Sn on Ga's site with added F near the interface of amorphous SiO<sub>2</sub> on amorphous InGaZnO<sub>4</sub> (model 2) (3.9 Å into the amorphous InGaZnO4 from interface 1) was studied in DFT-HSE06 (remark: one site in one model; its depth differs with its charge; not checked against measurements), where its binding energy of F relative to interstitial F at 7.0 Å into the amorphous InGaZnO<sub>4</sub>, positive for bound, E<sub>F</sub> at the a-InGaZnO<sub>4</sub> VBM equals -0.12 eV.